First-principles data

Task: estimate the r2SCAN-D4/SMD//B3LYP-D4 result for the aqueous cleavage of the Si-N bond of Si(OPO(OH)2)(OH)2-NHSiH3 (a cluster model of nitride in phosphoric acid) by OH⁻ with N(CH3)4⁺ (associative route in 1 M pre-associated etchant with 3 extra explicit solvent waters, an alternative to the lowest-lying route located) (remark: this method missed its lab check; ωB97M-V's Si-N barriers are far below those from measured etch rates).
Answer: Δ‡G at 25 °C (greatest increase from the reactants or any preceding local minimum) 60.4 kJ mol⁻¹

Task: estimate the PBE0-D3(BJ)/SMD//B3LYP-D4 result for the aqueous cleavage of the Al-As bond of Al(OH)2(H2O)-AsH2 (a cluster model of AlAs) by HBr (3 further explicit waters, etchant at 1 mol/L, its parts already together, an alternative to the lowest path found, a path on which the metal first binds the new group) (remark: this method missed its lab check; the metal has fewer neighbors than in many solids, so may react far more easily than its film; the metal may hold too few waters; ωB97M-V's barriers on metals are below measured ones).
Answer: Δ‡G at 25 °C (greatest increase from the reactants or any preceding local minimum) 38.6 kJ mol⁻¹

Q: What does ωB97M-V/C-PCM//B3LYP-D4 give for the aqueous oxidation of the Si-Ge bond of Si(OH)F2-GeH3 (a cluster model of SiGe) by H2O2 (3 further explicit waters, etchant at 1 mol/L, multistep oxidation) (remark: this method missed its lab check; ωB97M-V's barriers for Ge and SiGe are far above those from measured etch rates)?
A: The Δ‡G at 25 °C (greatest increase from the reactants or any preceding local minimum) is 75.2 kJ mol⁻¹ and the lg(k/s⁻¹) per bond from Eyring theory at 25 °C and c(etchant) = 1 mol/L is -0.4.

Q: What does ωB97M-V/C-PCM//B3LYP-D4 give for the aqueous cleavage of the Si-N bond of Si(NH2)3-NH2 (a cluster model of silicon nitride) by acid hydrolysis with H3O⁺ (4 further explicit waters, etchant at 1 mol/L, associative path) (remark: this method missed its lab check; ωB97M-V's Si-N barriers are far below those from measured etch rates)?
A: The Δ‡G at 25 °C (greatest increase from the reactants or any preceding local minimum) is 36.4 kJ mol⁻¹ and the lg(k/s⁻¹) per bond from Eyring theory at 25 °C and c(etchant) = 1 mol/L is 6.4.

Task: estimate the r2SCAN-D4/SMD//B3LYP-D4 result for low-k OSG Si-O scission by 2 HF (aqueous, cluster model Si(CH3)2(OH)-OSi(OH)3) (with 3 extra water molecules treated explicitly, 1 mol L⁻¹ preassembled etchant, via an associative pathway) (remark: this method missed its lab check).
Answer: Δ‡G at 25 °C (greatest increase from the reactants or any preceding local minimum) 63.6 kJ mol⁻¹ and base-10 logarithm of the per-bond Eyring rate in s⁻¹ at 25 °C and a pre-associated etchant concentration of 1 mol L⁻¹ 1.6

Task: estimate the ωB97M-V/SMD//B3LYP-D4 result for the reaction of H3O⁺(aq) with the SnO2 model cluster Sn(OH)3-OSn(OH)3 that hydrolyzes the Sn–O bond (6 additional explicit water molecules, 1 M etchant, hydrolysis) (remark: this method missed its lab check; the metal has fewer neighbors than in many solids, so may react far more easily than its film; the metal may hold too few waters; ωB97M-V's barriers on metals are below measured ones; forms with a further bridge, which can be much lower, were left out).
Answer: Δ‡G at 25 °C (greatest increase from the reactants or any preceding local minimum) 62.2 kJ mol⁻¹ and lg(k/s⁻¹) per bond from Eyring theory at 25 °C and c(etchant) = 1 mol/L 1.9

Q: What does PBE0-D3(BJ)/SMD//B3LYP-D4 give for the aqueous cleavage of the Si-Si bond of SiH2(OH)-SiH3 (a cluster model of silicon) by HF2⁻ with NH4⁺ (3 further explicit waters, etchant at 1 mol/L, its parts already together, a second alternative to the lowest path found, associative path) (remark: this method missed its lab check)?
A: The Δ‡G at 25 °C (greatest increase from the reactants or any preceding local minimum) is 80.4 kJ mol⁻¹.

Q: What does ωB97M-V/C-PCM//B3LYP-D4 give for Si(OH)2F–OSi(OH)3 + H2O (aqueous Si–O cleavage, SiO2 cluster model) (A-type (associative) path, +1 explicit H2O, neat water) (remark: this method missed its lab check)?
A: The Δ‡G at 25 °C (greatest increase from the reactants or any preceding local minimum) is 79.5 kJ mol⁻¹ and the common logarithm of the transition-state theory (TST) rate per bond per second in pure water at 25 °C is -1.1.

Q: What does ωB97M-V/C-PCM//B3LYP-D4 give for the OH⁻-mediated scission of the Si–O bond of the SiGe cluster model SiH2(GeH3)-OH in water (3 additional explicit H₂O, etchant at 1 mol L⁻¹, associative reaction path) (remark: this method missed its lab check)?
A: The Δ‡G at 25 °C (greatest increase from the reactants or any preceding local minimum) is 51.3 kJ mol⁻¹ and the lg(k/s⁻¹) per bond from Eyring theory at 25 °C and c(etchant) = 1 mol/L is 3.8.

Q: What does LC-ωPBE-D3(BJ)/SMD//B3LYP-D4 give for the aqueous cleavage of the W-O bond of WO2(OH)-OWO2OH (a cluster model of WO3) by HF (4 further explicit waters, etchant at 1 mol/L, a path on which the metal first binds the new group) (remark: this method missed its lab check; the metal has fewer neighbors than in many solids, so may react far more easily than its film; the metal may hold too few waters; ωB97M-V's barriers on metals are below measured ones; forms with a further bridge, which can be much lower, were left out)?
A: The Δ‡G at 25 °C (greatest increase from the reactants or any preceding local minimum) is 55.2 kJ mol⁻¹ and the lg(k/s⁻¹) per bond from Eyring theory at 25 °C and c(etchant) = 1 mol/L is 3.1.

Task: estimate the ωB97M-V/SMD//B3LYP-D4 result for aqueous-phase scission of the Si-N linkage of the cluster SiF3-N(SiH3)2 (model for Si3N4) by H2O2, keeping the O-O bond of H2O2 unbroken (3 additional explicit H₂O, etchant at 1 mol L⁻¹, associative reaction path) (remark: this method missed its lab check; ωB97M-V's Si-N barriers are far below those from measured etch rates).
Answer: Δ‡G at 25 °C (greatest increase from the reactants or any preceding local minimum) 49.9 kJ mol⁻¹, lg(k/s⁻¹) per bond from Eyring theory at 25 °C and c(etchant) = 1 mol/L 4.1 and log k_2 (Eyring, per bond, k_2 in M⁻¹ s⁻¹, 25 °C, infinite dilution) 4.1

Q: What does PBE0-D3(BJ)/SMD//B3LYP-D4 give for Si-N cleavage by F⁻(aq) + NH4⁺(aq) in Si(NH2)F2-NHSiH3 (SiN cluster model) (associative route in 1 M pre-associated etchant with 3 extra explicit solvent waters, an alternative to the lowest-lying route located) (remark: this method missed its lab check; the vibrations don't confirm a saddle; ωB97M-V's Si-N barriers are far below those from measured etch rates)?
A: The Δ‡G at 25 °C (greatest increase from the reactants or any preceding local minimum) is 30.1 kJ mol⁻¹.

Task: estimate the LC-ωPBE-D3(BJ)/SMD//B3LYP-D4 result for the aqueous cleavage of the Si-H bond of SiH(OH)2-H by HF (3 further explicit waters, etchant at 1 mol/L, associative path) (remark: this method missed its lab check).
Answer: Δ‡G at 25 °C (greatest increase from the reactants or any preceding local minimum) 70.3 kJ mol⁻¹ and lg(k/s⁻¹) per bond from Eyring theory at 25 °C and c(etchant) = 1 mol/L 0.5

Q: What does r2SCAN-D4/SMD//B3LYP-D4 give for wet-chemical scission of the organosilicate low-k model compound Si(OSiH3)(CH3)2–OSiH3 at its Si–O bond by HF combined with HCl in aqueous medium (3 additional explicit water molecules, 1 M preassociated etchant, direct pathway without an adduct, not the lowest pathway found) (remark: this method missed its lab check)?
A: The Δ‡G at 25 °C (greatest increase from the reactants or any preceding local minimum) is 78.5 kJ mol⁻¹.

Task: estimate the ωB97M-V/C-PCM//B3LYP-D4 result for the aqueous cleavage of the Si-N bond of SiF3-N(SiH3)2 (a cluster model of silicon nitride) by water (4 further explicit waters, in pure water, an alternative to the lowest path found, associative path) (remark: this method missed its lab check; ωB97M-V's Si-N barriers are far below those from measured etch rates).
Answer: Δ‡G at 25 °C (greatest increase from the reactants or any preceding local minimum) 42.0 kJ mol⁻¹

Task: estimate the ωB97M-V/SMD//B3LYP-D4 result for the reaction of H2SO5 with SiHF-Si in aqueous solution (Si-Si bond oxidation, (100)-like edge of a Si10 cage cluster capped with H) (3 additional explicit water molecules, 1 M preassociated etchant, stepwise oxidation) (remark: this method missed its lab check).
Answer: Δ‡G at 25 °C (greatest increase from the reactants or any preceding local minimum) 91.3 kJ mol⁻¹ and base-10 logarithm of the per-bond Eyring rate in s⁻¹ at 25 °C and a pre-associated etchant concentration of 1 mol L⁻¹ -3.2